Calculated properties

Compound & Case & Functional & Remark & Result \\
\hline
aminated monoclinic HfO2(001), with 3.8 bridging NH2 and 3.8 bridging OH per nm², then modified (NH2 replaced by Br: 0.9 per nm²) & recoil ejection of Br from the surface, Br coordinated to 1 Hf of the surface and sitting 0.19 Å below the top atom, one run after a 5.912 eV kick straight out along the normal, lateral cell area 1.06 nm², 0 K & r²SCAN molecular dynamics & - & F_restoring on Br at t = 14.8 fs 1.19 eV/Å; F_restoring on Br at t = 28.3 fs 1.16 eV/Å; F_restoring on Br at t = 43.3 fs 0.96 eV/Å; F_restoring on Br at t = 58.3 fs 0.86 eV/Å; F_restoring on Br at t = 76.3 fs 0.71 eV/Å; F_restoring on Br at t = 92.8 fs 0.62 eV/Å \\
C_O with added H near the a-Al₂O₃/a-InGa₃Zn₂O₈ interface & distance from interface 1 into the amorphous InGa₃Zn₂O₈: 1.0 Å & HISS & one site in one model; a metastable level in HSE06; includes a wider rearrangement of the stack; the same calculation in HSE06 missed its lab check & defect level (0/-1) above EV of a-InGa₃Zn₂O₈ 2.73 eV \\